Computed values

Task: estimate the r2SCAN+U result for Co5O28P8 (#2).
Answer: volume 12.3 A^3/atom

Task: estimate the r2SCAN+rVV10 result for Al2SeSBr2 (Cm).
Answer: selenium electric field gradient (Vzz) 4.79 ×10²¹ V/m², electric field gradient asymmetry η at the selenium nucleus 0.44, sulfur electric field gradient (Vzz) -4.64 ×10²¹ V/m², electric field gradient asymmetry η at the sulfur nucleus 0.83, S NQCC (absolute value) 7.78 MHz and highest nuclear quadrupole resonance frequency of sulfur 4.31 MHz

Task: estimate the r2SCAN+rVV10 result for GaSr4Zn (#123).
Answer: 3d orbital population per Zn atom (occupied states) 10, Zn 3d-band center vs. EF (occupied states) -7.10 eV, 4s orbital population per Ga atom (occupied states) 1.7, Ga 4s-band center vs. EF (occupied states) -5.69 eV, 4p orbital population per Ga atom (occupied states) 3.0 and Ga 4p-band center vs. EF (occupied states) -1.09 eV

Q: What does r2SCAN shifted to the HSE06 gap give for Cd4OF6 (P42/nmc)?
A: The RI at 589 nm (polarization ⊥ c) is 1.69 and the refractive index for 589 nm light polarised parallel to the c-axis is 1.68.

Q: What does r²SCAN give for AuCCrY2 (#123)?
A: The Fermi-level DOS including spin-orbit effects is 0.34 per eV per atom.

Task: estimate the r²SCAN result for Co3Nb2Pt4 (#12).
Answer: elastic tensor component C46 21.5 GPa

Q: What does r²SCAN give for Ga2MnTi (#123)?
A: The density of states at the Fermi level is 0.61 per eV per atom.

Q: What does r2SCAN+U+rVV10 give for Br9Tl3V2 (#194)?
A: The energy above the convex hull is 0.0 meV/atom, the mass density is 5.76 g/cc and the ΔHf (incl. SOC) is -0.975 eV atom⁻¹.